In2GaAl2Sb5 (space group Cm), neutral In-on-Al antisite (site 1 of 2), 30-atom cell / GGA-PBE / average nearest-neighbor outward relaxation at the defect site: 0.125 Å / largest displacement of a host atom: 0.144 Å
rhombohedral Zn2SnGeO6 (space group #146), Zn_Sn^0, simulation box of 40 atoms / GGA-PBE / average nearest-neighbor outward relaxation at the defect site: 0.042 Å / largest displacement of a host atom: 0.321 Å
sillimanite (Al2SiO5) (space group Pnma), neutral Al vacancy (4-fold site), 32-atom cell / r2SCAN meta-GGA / average nearest-neighbor outward relaxation at the defect site: 0.108 Å / largest displacement of a host atom: 0.259 Å
hexagonal TaWS4 (space group #187), V_W^0, simulation box of 24 atoms / PBE+D3(BJ) / average nearest-neighbor outward relaxation at the defect site: 0.036 Å / largest displacement of a host atom: 0.083 Å
trigonal ordered Sn0.5Si0.5C (space group #156), V_Sn^0 (site 2 of 3), simulation box of 36 atoms / GGA-PBEsol / average nearest-neighbor outward relaxation at the defect site: -0.050 Å
trigonal Hf2ZrCN2 (space group #164), C_N^0, simulation box of 24 atoms / r2SCAN meta-GGA / average nearest-neighbor outward relaxation at the defect site: -0.012 Å / largest displacement of a host atom: 0.016 Å
rhombohedral ordered ZnSe0.5Te0.5 (space group #160), Te_Se^0, biaxially strained by +0.5% in the (0001) plane ({111} in cubic notation), cell of 28 atoms / GGA-PBEsol / average nearest-neighbor outward relaxation at the defect site: 0.133 Å / largest displacement of a host atom: 0.149 Å
rhombohedral GaAlNAs (space group #160), V_As^0, simulation box of 28 atoms / GGA-PBE / average nearest-neighbor outward relaxation at the defect site: -0.199 Å / largest displacement of a host atom: 0.475 Å